Computed values

barium nickel antimonide (BaNi₅Sb₂) (Immm) / r²SCAN / density of states at the Fermi level with spin-orbit coupling: 0.88 per eV per atom
C₉H₉F₃N₄O₄ (P1̄) / r2SCAN + SOC / valence-band spin splitting Δ_v: 0.00 meV / coefficient α of the SOC-induced valence-band spin splitting: 0.00 eV Å / spin splitting Δ_CB: 0.00 meV / conduction band spin splitting parameter α_c: 0.00 eV Å
cesium actinium oxide (CsAcO₂) (R3̄m) / r²SCAN / energy spacing of the two uppermost valence bands: 0.09 eV
AuBaSF (Cmme) / HSE06 / calculated E_gap: 2.35 eV
C10H8N2O2S (P-1) / r2SCAN+rVV10 shifted to the HSE06 gap / direct optical absorption onset E_onset at 1 μm⁻¹: 3.78 eV / calculated excess of the optical onset over the energy gap: 0.12 eV / direct optical absorption onset E_onset at 10 μm⁻¹: 3.99 eV / absorption coefficient at 589 nm from direct transitions: 0.00 per μm / ideal PCE at 0.5 μm absorber thickness (direct transitions only): 0.3 %
ScHfTi intermetallic (P6̄m2) / r²SCAN / abs(C_Q) for Hf: 1224 MHz / highest-frequency Hf NQR line: 262 MHz / main component V_zz of the EFG tensor at Ti: -2.48 ×10²¹ V/m² / electric field gradient asymmetry η at the titanium nucleus: 0.00 / abs(C_Q) for Ti: 14.8 MHz / highest-frequency Ti NQR line: 3.17 MHz
thallium barium molybdenum oxide (Tl₂BaMo₂O₈) (R3̄m) / r²SCAN / main component V_zz of the EFG tensor at Mo: 2.65 ×10²¹ V/m² / electric field gradient asymmetry η at the molybdenum nucleus: 0.00 / abs(C_Q) for Mo: 1.41 MHz / highest-frequency Mo NQR line: 0.423 MHz
manganese scandium selenide (MnScSe₃) (C2/m) / r²SCAN / formation energy: -1.28 eV per atom